{"formula": "ordered Sc0.5Al0.5N", "sg": "#10", "xc": "r²SCAN", "lattice constant a [angstrom]": 5.270, "lattice constant b [angstrom]": 3.036, "c-axis length [angstrom]": 7.443, "ρ_calc [g/cc]": 4.182, "nearest-neighbor distance averaged over all atoms [angstrom]": 2.099, "lattice angle β of the conventional cell [°]": 90.41}